DFT results

| Formula | Symmetry | System | Functional | Result |
|---|---|---|---|---|
| TaVWRe | F-43m | - | DFT-r2SCAN | E_form -0.25 eV atom⁻¹ |
| sulvanite VCu3S4 | P-43m, cubic | temperature: 300 | r2SCAN+rVV10 | r2SCAN-BTE phonon thermal conductivity at room temperature, maximised over all directions 10.84 W/m-K; mean κ_lat at room temperature with no phonon–isotope scattering (r2SCAN phonon BTE) 10.96 W/m-K; Γ_4ph/Γ_total of heat-carrying phonons at room temperature (r2SCAN, BTE) 13.0 %; phonon mean free path at 50% cumulative lattice thermal conductivity at room temperature (BTE, r2SCAN) 173.7 nm; BTE-calculated LTC along the a axis at room temperature using r2SCAN 10.84 W/m-K; BTE-calculated b-direction phonon thermal conductivity κ_ph at room temperature in r2SCAN 10.84 W/m-K |
| AlFe4Si3 | Im-3m, cubic | - | DFT-PBEsol | ρ(300 K) 7.5 uOhm cm |
| Be7Zn2HgTe10 | C2, monoclinic | - | DFT-HSE06 | theoretical E_g (direct) 2.35 eV |
| WAuCuTe4 | P-42c, tetragonal | temperature: 300 | DFT-r2SCAN | r2SCAN-BTE phonon thermal conductivity at room temperature, maximised over all directions 2.18 W/m-K; mean κ_lat at room temperature with no phonon–isotope scattering (r2SCAN phonon BTE) 1.66 W/m-K; Γ_4ph/Γ_total of heat-carrying phonons at room temperature (r2SCAN, BTE) 9.5 %; phonon mean free path at 50% cumulative lattice thermal conductivity at room temperature (BTE, r2SCAN) 43.2 nm; BTE-calculated LTC along the a axis at room temperature using r2SCAN 1.38 W/m-K; BTE-calculated b-direction phonon thermal conductivity κ_ph at room temperature in r2SCAN 1.38 W/m-K |
| Ta2AuLi5Te8 | P-42m, tetragonal | - | DFT-r2SCAN | magnetic moment 0.00 μ_B/atom |
| ordered Mg0.2Zn0.8S | Cmc21, orthorhombic | - | r2SCAN+rVV10 | rigidity modulus 31 GPa; Young's modulus 81 GPa |
| Cu3ScSe3 | R-3 | temperature: 300, bands: hse06, carriers: electrons, doping: 19 | phonons at Γ and the response to a field (r2SCAN+rVV10) | AMSET input static dielectric constant ε_0 21.0; effective polar optical phonon energy ħω_po 29 meV |
| PtO2 | Pbcn, orthorhombic | - | DFT-r2SCAN | magnetic moment 0.00 μ_B/atom |
| GaSbO4 | P21/c, monoclinic | temperature: 300, mass of: Sb, mass: 69.7 | Boltzmann equation in r2SCAN, with Sb's mass set to 69.7 | wave-like tunneling fraction of the lattice thermal conductivity at room temperature from the Boltzmann transport equation in r2SCAN with the mass of one element altered 2.10 %; four-phonon scattering fraction for heat-carrying modes at room temperature from the Boltzmann transport equation with r2SCAN and an altered atomic mass for one element 5.2 %; phonon mean free path at 50% cumulative lattice thermal conductivity at room temperature (BTE, r2SCAN, one element's mass changed) 40.3 nm; lattice thermal conductivity along the a axis at room temperature from the Boltzmann transport equation in r2SCAN with the atomic mass of one element changed 18.77 W/m-K; r2SCAN lattice thermal conductivity κ_lat in the b direction at room temperature from the Boltzmann transport equation with one element's mass altered 15.99 W/m-K; c-axis lattice thermal conductivity at room temperature from the Boltzmann transport equation in r2SCAN with the atomic mass of one element altered 20.06 W/m-K |
| AlGaSe3 | Pnma, orthorhombic | - | r2SCAN+rVV10 | rigidity modulus 22 GPa; Young's modulus 57 GPa |
| AuInGeTe4 | I-4 | temperature: 300 | Boltzmann equation in r2SCAN | Tr(κ_L)/3 at room temperature from DFT (r2SCAN) and the Boltzmann transport equation 0.96 W/m-K; r2SCAN BTE phonon thermal conductivity κ_ph in the direction of poorest heat conduction at room temperature 0.78 W/m-K; ratio of largest to smallest principal lattice thermal conductivity at room temperature from the phonon Boltzmann equation at the r²SCAN level 1.36; mean fractional phonon linewidth at room temperature from r²SCAN Boltzmann transport calculations 3.60 %; proportion of κ_L due to wave-like phonon tunnelling at room temperature (Boltzmann equation, r2SCAN) 6.25 % |